| Formula | Space group | Functional | Perceptual lightness L* | a* value | CIE b* | C* value in CIELAB color space |
|---|---|---|---|---|---|---|
| Sr2AuGaN | P21/m | r2SCAN | 64 | 8 | 4 | 9 |
| Ni<sub>7</sub>Mn<sub>3</sub>Ge<sub>2</sub> | I4/mmm, no. 139 | r2SCAN | 80 | -1 | 2 | 2 |